Simulation summary

| Formula | Space group | System | Theory | Density of states within about 0.4 eV of the Fermi level [states/eV per atom] |
|---|---|---|---|---|
| trigonal HfTi2C2N | P3m1 | neutral nitrogen-on-carbon antisite (next to 6 Ti), 54-site supercell | DFT (r2SCAN) | 0.225 |
| hexagonal HfTaNb4N6 | P-6m2 | - | DFT (r2SCAN) | 0.230 |
| ScRh3B2 | P6/mmm | - | DFT-PBEsol | 0.434 |
| TiMoS3Se | R3m | neutral O interstitial, 24-atom cell | rev-vdW-DF2 | 0.209 |